Relaxed structures from a DFT study of As on Ga's site at the Ga core of the perfect 60° dislocation in GaAs (F-43m)

They can include metastable forms and reference structures, such as a clean host or a free molecule. Learned potentials proposed many of the starting structures, and made any amorphous part.

The defect in the perfect supercell (As289Ga287, charge -2), relaxed in r2SCAN:
576
Lattice="20.8284 -19.6372 0 20.8284 19.6372 0 0 0 16.0337" pbc="T T T"
As 20.826 -17.184 0.001
Ga 23.138 -16.366 0.002
As 16.196 -13.907 0.002
As 23.138 -13.911 0.002
Ga 18.51 -13.09 0.001
Ga 25.453 -13.092 0.002
As 11.568 -10.634 0
As 18.51 -10.636 0.001
As 25.453 -10.638 0.002
Ga 13.882 -9.816 0.001
Ga 20.825 -9.819 0.001
Ga 27.771 -9.818 -0.002
As 13.882 -7.362 0.001
As 20.821 -7.364 0.001
As 27.74 -7.363 0.016
Ga 30.058 -6.563 0.047
Ga 9.254 -6.543 0.001
Ga 16.196 -6.544 0.001
Ga 23.136 -6.548 0.001
As 9.255 -4.089 0.001
As 16.199 -4.09 0.001
As 23.143 -4.093 0.002
As 30.094 -4.099 0.001
As 37.035 -4.123 0.013
Ga 4.623 -3.271 0.001
Ga 11.569 -3.269 0.001
Ga 18.515 -3.274 0.001
Ga 25.462 -3.278 0.001
Ga 32.406 -3.246 0.045
As 4.626 -0.817 0.001
As 11.57 -0.817 0.002
As 18.515 -0.82 0.001
As 25.459 -0.821 0
As 32.387 -0.794 0.014
As 39.341 -0.824 -0.001
Ga 6.94 0.002 0.002
Ga 13.885 0.003 0.001
Ga 20.831 -0.001 0.001
Ga 27.777 -0.004 0
As 6.942 2.455 0.001
As 13.886 2.455 0.002
As 20.829 2.453 0.001
As 27.771 2.454 0.001
As 34.712 2.457 0.001
Ga 9.257 3.279 0.004
Ga 16.201 3.274 0.004
Ga 23.144 3.272 0.001
Ga 30.084 3.279 0
Ga 37.025 3.275 0.001
As 9.26 5.729 0
As 16.202 5.721 0.004
As 23.142 5.727 0
As 30.082 5.734 0
Ga 25.455 6.546 0.001
Ga 32.397 6.548 0
Ga 11.578 6.558 0.006
Ga 18.512 6.55 0.002
As 11.602 9.002 0.013
As 18.51 9.002 0.002
As 25.456 9.001 0.001
Ga 20.822 9.818 0.002
Ga 27.768 9.822 0
Ga 13.902 9.942 0.027
As 20.833 12.272 0.004
As 27.77 12.276 0.001
Ga 16.087 13.033 0.026
Ga 23.14 13.09 0.004
As 23.141 15.545 0.001
Ga 18.503 16.351 0.006
Ga 20.821 19.633 0.003
Ga 33.635 -6.604 1.891
Ga 19.665 -16.367 2.005
As 19.666 -13.911 2.006
As 26.614 -13.908 2.005
Ga 15.039 -13.089 2.006
Ga 21.98 -13.093 2.006
As 15.039 -10.634 2.005
As 21.98 -10.639 2.006
As 28.929 -10.635 2.004
Ga 10.411 -9.816 2.005
Ga 17.353 -9.817 2.005
Ga 24.295 -9.82 2.005
As 10.412 -7.361 2.004
As 17.351 -7.363 2.005
As 24.276 -7.366 2.013
As 31.273 -7.36 2.015
Ga 26.589 -6.551 2.012
Ga 12.725 -6.543 2.004
Ga 19.666 -6.547 2.006
As 5.784 -4.088 2.005
As 12.727 -4.089 2.005
As 19.671 -4.093 2.005
As 26.615 -4.093 2.007
As 33.562 -4.125 2.014
Ga 8.097 -3.27 2.006
Ga 15.042 -3.271 2.005
Ga 21.987 -3.275 2.006
Ga 28.937 -3.28 2.002
Ga 35.864 -3.281 1.996
As 1.157 -0.819 2.006
As 8.099 -0.817 2.006
As 15.043 -0.818 2.005
As 21.987 -0.82 2.004
As 28.928 -0.82 2.007
As 35.867 -0.822 2.003
Ga 3.468 0.001 2.007
Ga 10.413 0.003 2.007
Ga 17.358 -0.001 2.006
Ga 24.303 -0.003 2.004
Ga 31.238 0.021 2.011
Ga 38.179 -0.006 2.002
As 3.471 2.455 2.006
As 10.415 2.455 2.006
As 17.359 2.45 2.006
As 24.301 2.453 2.004
As 31.235 2.474 2.011
As 38.181 2.452 2.005
Ga 5.785 3.276 2.005
Ga 12.73 3.276 2.007
Ga 19.672 3.273 2.005
Ga 26.615 3.272 2.005
Ga 33.554 3.275 2.005
As 12.732 5.725 2.008
As 19.672 5.726 2.005
As 26.614 5.728 2.004
As 33.553 5.731 2.005
Ga 21.984 6.546 2.005
Ga 8.102 6.55 2.003
Ga 15.047 6.552 2.009
Ga 28.925 6.55 2.005
As 15.043 8.997 1.997
As 21.985 8.999 2.004
As 28.925 9.005 2.004
Ga 10.418 9.826 1.997
Ga 17.349 9.823 2.01
Ga 24.297 9.819 2.005
As 17.358 12.273 1.996
As 24.302 12.274 2.006
Ga 19.665 13.085 2.009
Ga 26.611 13.095 2.005
As 19.674 15.543 2.007
Ga 21.982 16.362 2.007
As 20.825 -17.184 4.009
Ga 23.139 -16.364 4.009
As 16.195 -13.911 4.009
As 23.14 -13.91 4.009
Ga 18.508 -13.093 4.01
Ga 25.456 -13.089 4.009
As 11.567 -10.634 4.009
As 18.509 -10.638 4.009
As 25.456 -10.636 4.009
Ga 13.881 -9.816 4.009
Ga 20.823 -9.82 4.01
Ga 27.774 -9.815 4.008
As 13.879 -7.362 4.009
As 20.816 -7.366 4.013
As 27.771 -7.361 4.006
Ga 30.099 -6.553 4.005
Ga 9.257 -6.542 4.009
Ga 16.192 -6.544 4.008
Ga 23.129 -6.548 4.015
As 9.257 -4.088 4.009
As 16.198 -4.091 4.009
As 23.142 -4.092 4.011
As 30.089 -4.095 4.011
As 37.025 -4.099 4.006
Ga 4.627 -3.271 4.01
Ga 11.57 -3.269 4.01
Ga 18.514 -3.275 4.009
Ga 25.461 -3.275 4.01
Ga 32.409 -3.285 4.004
As 4.629 -0.817 4.01
As 11.572 -0.817 4.01
As 18.515 -0.823 4.007
As 25.456 -0.819 4.011
As 32.395 -0.822 4.005
As 39.338 -0.822 4.008
Ga 6.942 0.004 4.011
Ga 13.887 0.002 4.01
Ga 20.829 -0.001 4.008
Ga 27.773 -0.005 4.01
Ga 34.709 -0.006 4.007
As 6.944 2.457 4.01
As 13.888 2.453 4.01
As 20.83 2.452 4.008
As 27.77 2.454 4.01
As 34.709 2.452 4.009
Ga 9.259 3.279 4.01
Ga 16.204 3.27 4.013
Ga 23.143 3.272 4.008
Ga 30.081 3.284 4.014
Ga 37.022 3.269 4.009
As 9.259 5.731 4.009
As 16.204 5.719 4.009
As 23.144 5.726 4.007
As 30.079 5.738 4.012
Ga 18.515 6.545 4.011
Ga 25.456 6.546 4.008
Ga 32.395 6.548 4.01
Ga 11.576 6.554 4.009
As 11.577 9.004 4.006
As 18.517 8.997 4.009
As 25.457 9.001 4.008
Ga 13.898 9.824 4
Ga 20.828 9.817 4.011
Ga 27.767 9.825 4.007
As 13.882 12.274 3.969
As 20.837 12.271 4.009
As 27.773 12.279 4.007
Ga 16.198 13.076 4
Ga 23.145 13.09 4.013
As 23.144 15.546 4.011
Ga 18.507 16.357 4.008
Ga 20.822 19.634 4.009
Ga 19.666 -16.367 6.013
As 19.667 -13.911 6.013
As 26.614 -13.907 6.013
Ga 15.037 -13.092 6.013
Ga 21.982 -13.092 6.014
As 15.037 -10.636 6.013
As 21.982 -10.638 6.013
As 28.931 -10.633 6.013
Ga 10.411 -9.814 6.013
Ga 17.351 -9.819 6.013
Ga 24.298 -9.818 6.013
As 10.412 -7.36 6.014
As 17.344 -7.364 6.012
As 24.296 -7.364 6.012
As 31.244 -7.362 6.014
Ga 33.569 -6.556 5.973
Ga 12.725 -6.543 6.014
Ga 19.655 -6.546 6.012
Ga 26.617 -6.549 6.013
As 5.787 -4.088 6.014
As 12.727 -4.089 6.014
As 19.669 -4.092 6.013
As 26.617 -4.093 6.014
As 33.554 -4.095 6.012
Ga 8.099 -3.269 6.014
Ga 15.042 -3.271 6.014
Ga 21.985 -3.274 6.013
Ga 28.938 -3.281 6.019
Ga 35.869 -3.284 6.011
As 1.154 -0.819 6.014
As 8.101 -0.815 6.014
As 15.044 -0.819 6.014
As 21.984 -0.819 6.013
As 28.929 -0.822 6.014
As 35.867 -0.824 6.013
Ga 3.467 0.001 6.014
Ga 10.415 0.005 6.014
Ga 17.361 -0.007 6.014
Ga 24.299 0 6.013
Ga 31.245 -0.004 6.011
Ga 38.179 -0.006 6.013
As 17.363 2.443 6.012
As 3.469 2.455 6.013
As 10.416 2.458 6.014
As 24.298 2.455 6.013
As 31.238 2.456 6.011
As 38.181 2.452 6.013
Ga 5.784 3.276 6.014
Ga 12.731 3.277 6.014
Ga 19.674 3.271 6.014
Ga 26.613 3.272 6.013
Ga 33.552 3.271 6.013
As 12.731 5.729 6.015
As 19.676 5.723 6.013
As 26.612 5.729 6.013
As 33.552 5.728 6.013
Ga 15.048 6.546 6.011
Ga 21.988 6.544 6.013
Ga 8.102 6.551 6.014
Ga 28.921 6.559 6.012
As 15.044 8.997 6.012
As 21.99 8.997 6.013
As 28.924 9.011 6.012
Ga 10.423 9.822 6.012
Ga 17.357 9.818 6.012
Ga 24.301 9.818 6.014
As 17.359 12.272 6.012
As 24.312 12.273 6.011
Ga 19.671 13.086 6.01
Ga 26.619 13.095 6.013
As 19.67 15.543 6.013
Ga 21.981 16.362 6.014
As 20.825 -17.184 8.018
Ga 23.138 -16.364 8.018
As 16.195 -13.91 8.017
As 23.14 -13.91 8.018
Ga 18.508 -13.093 8.017
Ga 25.456 -13.089 8.018
As 11.568 -10.633 8.017
As 18.508 -10.638 8.016
As 25.456 -10.636 8.017
Ga 13.882 -9.816 8.018
Ga 20.822 -9.82 8.016
Ga 27.775 -9.815 8.02
As 13.881 -7.361 8.018
As 20.812 -7.366 8.011
As 27.768 -7.362 8.016
Ga 30.095 -6.559 8.03
Ga 9.256 -6.543 8.019
Ga 16.194 -6.544 8.019
Ga 23.124 -6.548 8.008
As 9.257 -4.088 8.018
As 16.199 -4.09 8.018
As 23.142 -4.092 8.016
As 30.092 -4.098 8.026
As 37.026 -4.098 8.02
Ga 4.626 -3.271 8.018
Ga 11.57 -3.27 8.018
Ga 18.515 -3.275 8.019
Ga 25.46 -3.275 8.018
Ga 32.413 -3.279 8.028
As 4.628 -0.816 8.017
As 11.572 -0.817 8.018
As 18.516 -0.822 8.02
As 25.455 -0.819 8.015
As 32.394 -0.818 8.015
As 39.338 -0.822 8.019
Ga 6.941 0.004 8.018
Ga 13.886 0.002 8.018
Ga 20.83 -0.002 8.019
Ga 27.773 -0.004 8.018
Ga 34.709 -0.007 8.019
As 6.943 2.457 8.018
As 13.887 2.454 8.019
As 20.83 2.452 8.019
As 27.769 2.454 8.015
As 34.71 2.452 8.017
Ga 9.258 3.279 8.019
Ga 16.206 3.264 8.013
Ga 23.144 3.272 8.019
Ga 30.078 3.289 8.008
Ga 37.023 3.27 8.018
As 9.258 5.731 8.019
As 16.208 5.711 8.007
As 23.144 5.726 8.019
As 30.079 5.741 8.011
Ga 18.517 6.545 8.015
Ga 25.456 6.546 8.018
Ga 32.396 6.55 8.016
Ga 11.576 6.551 8.02
As 11.577 9.002 8.02
As 18.516 8.998 8.017
As 25.458 9.001 8.019
Ga 13.893 9.829 8.016
Ga 20.829 9.817 8.015
Ga 27.769 9.823 8.019
As 13.874 12.28 7.981
As 20.846 12.271 8.006
As 27.772 12.277 8.02
Ga 16.191 13.079 8.016
Ga 23.152 13.09 8.012
As 23.143 15.546 8.018
Ga 18.509 16.357 8.019
Ga 20.822 19.634 8.019
Ga 19.666 -16.366 10.022
As 19.666 -13.91 10.021
As 26.613 -13.909 10.022
Ga 15.039 -13.088 10.021
Ga 21.979 -13.093 10.021
As 15.04 -10.633 10.021
As 21.979 -10.639 10.02
As 28.928 -10.636 10.026
Ga 10.411 -9.816 10.022
Ga 17.354 -9.817 10.021
Ga 24.295 -9.82 10.021
As 10.413 -7.361 10.023
As 17.353 -7.362 10.021
As 24.271 -7.366 10.008
As 31.247 -7.364 10.04
Ga 26.58 -6.551 10.008
Ga 33.571 -6.557 10.024
Ga 12.725 -6.543 10.023
Ga 19.668 -6.547 10.022
As 5.783 -4.089 10.022
As 12.727 -4.089 10.023
As 19.672 -4.093 10.023
As 26.614 -4.093 10.018
As 33.556 -4.096 10.038
Ga 8.096 -3.271 10.022
Ga 15.042 -3.271 10.023
Ga 21.988 -3.275 10.022
Ga 28.939 -3.281 10.037
Ga 35.864 -3.28 10.025
As 1.157 -0.818 10.022
As 8.098 -0.817 10.022
As 15.043 -0.818 10.023
As 21.988 -0.82 10.022
As 28.928 -0.819 10.018
As 35.867 -0.82 10.025
Ga 3.468 0.001 10.022
Ga 10.412 0.002 10.022
Ga 17.358 0 10.023
Ga 24.304 -0.003 10.023
Ga 31.235 0.032 10.008
Ga 38.179 -0.004 10.025
As 3.47 2.455 10.022
As 10.413 2.454 10.023
As 17.358 2.453 10.024
As 24.302 2.452 10.022
As 31.234 2.481 10.007
As 38.182 2.454 10.021
Ga 5.783 3.275 10.023
Ga 12.728 3.276 10.023
Ga 19.672 3.273 10.022
Ga 26.616 3.271 10.022
Ga 33.554 3.277 10.02
As 12.73 5.725 10.023
As 19.671 5.726 10.023
As 26.614 5.728 10.022
As 33.554 5.733 10.02
Ga 15.053 6.53 10.008
Ga 21.984 6.546 10.022
Ga 28.926 6.549 10.021
Ga 8.1 6.55 10.026
As 15.049 8.973 10.01
As 21.985 9 10.022
As 28.926 9.004 10.022
Ga 10.418 9.825 10.025
Ga 17.354 9.82 10.022
Ga 24.297 9.819 10.022
As 17.386 12.275 10.008
As 24.299 12.274 10.023
Ga 19.689 13.087 10.007
Ga 26.61 13.094 10.023
As 19.673 15.545 10.022
Ga 21.981 16.364 10.022
As 14.025 12.176 11.867
As 20.825 -17.184 12.026
Ga 23.137 -16.366 12.026
As 16.198 -13.904 12.025
As 23.136 -13.912 12.025
Ga 18.512 -13.088 12.026
Ga 25.45 -13.094 12.026
As 11.569 -10.634 12.026
As 18.511 -10.634 12.025
As 25.45 -10.642 12.024
Ga 13.883 -9.816 12.026
Ga 20.826 -9.818 12.026
Ga 27.763 -9.812 12.028
As 13.882 -7.362 12.027
As 20.824 -7.364 12.026
As 27.729 -7.363 11.997
Ga 30.06 -6.564 12.041
Ga 9.254 -6.543 12.027
Ga 16.197 -6.545 12.026
Ga 23.14 -6.548 12.025
As 9.255 -4.089 12.026
As 16.199 -4.09 12.027
As 23.145 -4.093 12.026
As 30.097 -4.101 12.038
As 37.026 -4.096 12.033
Ga 4.623 -3.272 12.027
Ga 11.569 -3.269 12.027
Ga 18.515 -3.274 12.027
Ga 25.464 -3.278 12.026
Ga 32.407 -3.246 12.039
As 4.626 -0.819 12.027
As 11.57 -0.816 12.027
As 18.515 -0.82 12.027
As 25.461 -0.822 12.026
As 32.383 -0.781 11.996
As 39.342 -0.819 12.027
Ga 6.939 0.001 12.027
Ga 13.885 0.004 12.027
Ga 20.83 -0.001 12.026
Ga 27.778 -0.005 12.026
Ga 34.704 0.004 12.028
As 6.941 2.454 12.027
As 13.886 2.456 12.027
As 20.829 2.453 12.027
As 27.773 2.453 12.026
As 34.714 2.461 12.024
Ga 9.256 3.276 12.027
Ga 16.201 3.277 12.03
Ga 23.144 3.272 12.026
Ga 30.086 3.277 12.024
Ga 37.026 3.278 12.026
As 9.256 5.725 12.028
As 16.198 5.726 12.029
As 23.142 5.727 12.026
As 30.083 5.732 12.026
Ga 18.51 6.548 12.026
Ga 25.455 6.546 12.026
Ga 32.397 6.548 12.026
Ga 11.572 6.554 12.029
As 11.574 9.003 12.034
As 18.513 9 12.026
As 25.455 9.001 12.027
Ga 13.916 9.767 12.035
Ga 20.823 9.821 12.026
Ga 27.767 9.822 12.026
As 20.827 12.274 12.029
As 27.769 12.277 12.027
Ga 16.261 13.079 12.033
Ga 23.137 13.089 12.029
As 23.14 15.545 12.027
Ga 18.505 16.359 12.028
Ga 20.822 19.635 12.026
As 33.128 -6.244 13.273
Ga 19.675 -16.353 14.031
As 19.673 -13.9 14.03
As 26.596 -13.928 14.03
Ga 15.04 -13.09 14.03
Ga 21.986 -13.087 14.031
As 28.905 -10.669 14.028
As 15.04 -10.634 14.03
As 21.984 -10.634 14.03
Ga 10.411 -9.816 14.03
Ga 17.354 -9.818 14.03
Ga 24.299 -9.817 14.03
As 10.412 -7.361 14.03
As 17.352 -7.363 14.03
As 24.294 -7.363 14.031
Ga 26.614 -6.555 14.023
Ga 12.725 -6.543 14.031
Ga 19.667 -6.546 14.03
As 5.784 -4.089 14.031
As 12.727 -4.089 14.031
As 19.672 -4.092 14.031
As 26.617 -4.097 14.031
Ga 8.097 -3.27 14.031
Ga 15.042 -3.27 14.031
Ga 21.988 -3.275 14.03
Ga 28.936 -3.279 14.029
As 1.15 -0.823 14.031
As 8.098 -0.816 14.031
As 15.043 -0.817 14.031
As 21.987 -0.82 14.03
As 28.934 -0.819 14.031
As 35.892 -0.788 14.027
Ga 3.461 -0.006 14.031
Ga 10.412 0.004 14.032
Ga 17.358 0 14.032
Ga 24.304 -0.003 14.029
Ga 31.25 0.003 14.022
Ga 38.194 0.024 14.031
As 3.461 2.446 14.03
As 10.414 2.456 14.032
As 17.358 2.452 14.033
As 24.301 2.453 14.03
As 31.24 2.46 14.031
As 38.194 2.475 14.03
Ga 5.773 3.262 14.031
Ga 12.728 3.279 14.031
Ga 19.671 3.274 14.031
Ga 26.616 3.271 14.03
Ga 33.555 3.274 14.029
As 12.73 5.729 14.033
As 19.67 5.727 14.031
As 26.613 5.728 14.03
As 33.554 5.73 14.03
Ga 8.078 6.526 14.031
Ga 21.983 6.547 14.031
Ga 15.045 6.555 14.04
Ga 28.925 6.55 14.029
As 21.983 9.001 14.03
As 28.925 9.005 14.029
Ga 17.347 9.823 14.028
Ga 24.295 9.819 14.031
As 24.3 12.274 14.032
Ga 19.661 13.084 14.04
Ga 26.611 13.094 14.031
As 19.667 15.541 14.032
Ga 21.976 16.359 14.031
As 31.039 -7.463 14.062
As 33.583 -3.871 14.058
Ga 35.916 -3.24 14.057
As 15.04 8.998 14.067
Ga 10.395 9.764 14.058
As 17.357 12.274 14.066
As 13.775 12.349 15.806
Ga 34.711 -0.003 16.031
